At the HSE06+D3(BJ) level, Cd substituting for Ga (next to 1 Ga and 3 S) in InGa3Se3S (R3m) (1 in 12) (remark: doubtful: it includes the strain energy of another functional's geometry) shows a ΔE_sub of 1.20 eV.
According to mBEEF, Cl substituting for I (Cl_I) (1-fold site) in AgTl2I3 (R-3) (1 out of 18) (remark: doubtful: it includes the strain energy of another functional's geometry) has a ΔE_sub of -0.51 eV.
At the TM level, Se substituting for Te (Se_Te) (3-fold site) in SnSb2Te4 (R-3m) (1 out of 16) (remark: doubtful: it includes the strain energy of another functional's geometry) shows a ΔE_sub of -0.12 eV.
At the MACE-MPA-0 (machine-learned potential) level, Al substituting for In (Al_In) in rock-salt InP (Fm-3m) (1 out of 16) shows a ΔE_sub of -0.57 eV.